First-principles data

[DFT-r2SCAN] Hf2S3Se, sheet (remark: without LO-TO splitting): highest-frequency Γ mode without LO–TO splitting = 324 cm^-1